Calculated properties

Crystal  Space group  Case  Theory  Remark  Result
Si₂H₆/Ti(0001), clean surface  -  coverage 0.84 per nm², reacted: split into Si2H2 (on Ti) and 4 × H (on Ti), 4 Si-H bonds opened  r²SCAN+rVV10  the slab's magnetism is unchecked; the slab's magnetism is probably much exaggerated  shortest bond from adsorbate Si to surface Ti 2.45 Å; shortest bond from adsorbate H to surface Ti 1.94 Å
Cu3Al  Pmmn  Al vacancy, with the a axis shorter than b  PBEsol + transition-state theory with r²SCAN vibrations  the same calculation in r2SCAN missed its lab check on diffusion in compounds; its lowest form is Cu vacancy plus Cu on Al's site  log10 of the defect's own diffusion coefficient in cm²/s at 300 °C (along c) -38.3
YAl₃  P6₃/mmc  missing yttrium atom  r²SCAN + dilute-defect thermodynamics  this method missed its lab check on diffusion in compounds  effective (Arrhenius) formation energy at 300 °C (stoichiometric crystal) 1.74 eV; effective (Arrhenius) formation energy at 300 °C (0.2 at.% excess Al) 0.52 eV; effective (Arrhenius) formation energy at 300 °C (0.2 at.% excess Y) 3.98 eV
TiAl₃  I4/mmm  random distribution of titanium vacancies, 6.2 point defects per 100 sites of the D0₂₂ lattice, corresponding to 25% of the titanium sites  r²SCAN on PBEsol geometries  -  rough share of the projected density of states at the Fermi level (on Ti) 79 %; rough share of the projected density of states at the Fermi level (on Al) 21 %
the aqueous reaction H2O + SiH2(OSiH3)2 → SiH2(OH)(OSiH3) + SiH3(OH)  -  undissociated molecules at 1 mol/L in pure water, no explicit solvent  LC-ωPBE-D3(BJ)/SMD//B3LYP-D4  checked against only a few measurements  Gibbs energy of reaction at 25 °C 6.5 kJ/mol
single gas-phase pair of neutral P and Xe atoms  -  P → Xe (at rest), vs. E_lab, classical scattering on the repulsive part of V(r), lowest state found  scalar-relativistic r²SCAN  not checked against measurements  nuclear stopping cross section (at 124 eV) 180 eV Å²; nuclear stopping cross section (at 371 eV) 310 eV Å²; nuclear stopping cross section (at 1236 eV) 510 eV Å²; nuclear stopping cross section (at 3708 eV) 723 eV Å²
Co  P6₃/mmc  freestanding 1.78 nm thick membrane with (0001) surface orientation, made, [11̄00] transport, 9 ML slab, 300 K  RPBE on rescaled PBEsol geometries  not checked against measurements  ballistic conductance per width (Fermi level shifted by -0.2 eV) 24.2 G₀/nm; ballistic conductance per width (Fermi level shifted by -0.1 eV) 25.2 G₀/nm; ballistic conductance per width (Fermi level shifted by +0.1 eV) 25.8 G₀/nm; ballistic conductance per width (Fermi level shifted by +0.2 eV) 26.9 G₀/nm
dipolar dissociation (DD) channel e⁻ + CF₃O → F⁻ + [COF₂]⁺ + e⁻ (gas phase)  -  parent molecule: trifluoromethoxy radical  CCSD(T)//ωB97X-D3(BJ)  not checked against measurements  thermochemical threshold energy at 0 K 10.60 eV
amorphous SiO₂ surface with OH at an areal density of 4.1 nm⁻²  -  C atom (in a molecule with no bond to the surface; bonded to H, N and C; one of 2 alike) of intact adsorbed pyridine, adsorbed at a surface density of 0.69 × 10¹⁴ per cm²  PBEsol ΔSCF on r²SCAN+rVV10 geometries  its lab check passed, but had no case like this; one small patch, and a learned potential made the glass; the surface is metastable, as it has a lower form  core-level C 1s binding energy (from the vacuum level of the adsorbate-free surface, calibrated to one measured line) 291.30 eV
Ga₂O₃  C2/m  monoclinic β-Ga₂O₃ type, a > c > b, β = 104°, under uniaxial compressive stress along [100]  r2SCAN meta-GGA  -  stiffness of the softest long-wavelength acoustic wave (at 8% compressive strain) 9.2 GPa
gas-phase ion-pair formation e⁻ + GeH3(OSiMe3) → GeH3⁻ + OSiMe3⁺ (rearranged) + e⁻  -  -  B2GP-PLYP-D3(BJ)//ωB97X-D3(BJ)  not checked against measurements  thermochemical threshold energy at 0 K 8.92 eV
Gd,F-codoped polar orthorhombic ZrO₂ (Pca2₁) with Gd on 3.12% of cation sites and F on 1.56% of anion sites  -  zero stress, single Zr₃₁GdO₆₃F SQS, homogeneous polarization switching via Pbcm, O ions crossing the cation planes  r²SCAN+rVV10  4f levels left out  volume per cation site (at the transition state) 33.30 Å³; calculated band gap (at the transition state) 4.50 eV
dissociation of adsorbed SiF₄ into adsorbed SiF₃ and F on Si-precovered Mo(321) (16.2 Si atoms per nm²)  -  supercell area of 1.11 nm²  RPBE//rev-vdW-DF2  the clean surface's value is doubtful; it binds differently on the clean surface  energy of the transition state less that on the clean surface, both relative to the gas 1.19 eV
I-substituted tetragonal WSi₂(112) (Si-terminated, one Si → I, site depth 0.5 Å)  -  structural relaxation displaces iodine from the site  rev-vdW-DF2  -  height of I above the clean surface's top atoms 1.18 Å; displacement of I from the lattice site 1.99 Å; distance from I to the nearest Si 2.63 Å; distance from I to the nearest W 2.88 Å; Bader charge of I -0.36 e; largest displacement of a host atom 0.55 Å
bismuth-doped 4H-SiC (P6_3mc) containing 3.0×10²¹ cm⁻³ of substitutional Bi_C (6.25% of that sublattice)  -  periodically repeated neutral dopants, h site coordinated by 4 Si, r2SCAN lattice constants of the pristine host, site symmetry 3m, no SOC  HSE06 on r²SCAN geometries  not checked against measurements; another form is close in energy, and other methods may prefer it  magnetic moment per dopant 0.56 μB; magnetic moment on Bi 0.15 μB; magnetic moment on Bi's neighbors 0.07 μB
Ge–O bond cleavage in GeCl₂(OH)-OGeH₃ (a cluster model of GeO₂) by OH⁻ in aqueous solution  -  3 extra explicit H2O, [etchant] = 1 M, associative pathway  r²SCAN-D4/SMD//B3LYP-D4  this method missed its lab check  Gibbs energy of the reactant complex relative to the separated reactants (25 °C) -27.2 kJ/mol; Gibbs energy of the first transition state relative to the separated reactants (Ge-O forms and 2 H transfers, 25 °C) 4.0 kJ/mol; Gibbs energy of the first intermediate relative to the separated reactants (adduct, 25 °C) -61.7 kJ/mol; Gibbs energy of the second transition state relative to the separated reactants (Ge-O forms, 25 °C) -30.5 kJ/mol; Gibbs energy of the second intermediate relative to the separated reactants (adduct, 25 °C) -38.1 kJ/mol; Gibbs energy of the third transition state relative to the separated reactants (3 H transfers, 25 °C) -21.4 kJ/mol